Calculated properties

Calculations on a (110) film of LaYRhCu (about 10 Å thick) with HSE yield a theoretical bandgap of 0.00 eV.

Calculations on Nb2TiVS6O2 in No. 12 with MS0 yield a theoretical bandgap of 0.00 eV.

With HSE, we obtain for the VIrGa (10-10) surface in No. 189 (6.2 Å thick film) a theoretical bandgap of 0.00 eV.

Calculations on ZrPt2S2Se4 in Cm with HSE06+D3 yield a theoretical bandgap of 1.31 eV.

Calculations on Ti5Ni4Pd2Al in Imm2 with OFR2 yield a theoretical bandgap of 0.00 eV.

With r²SCAN, we obtain for RuIr4Co3 in No. 123 a theoretical bandgap of 0.00 eV.

Calculations on the RhNi (100) surface in No. 141 (5.4 Å thick film) with HSEsol yield a theoretical bandgap of 0.00 eV.

With GGA-PBEsol, we obtain for Sr3PbTe4 in No. 123 a theoretical bandgap of 1.31 eV.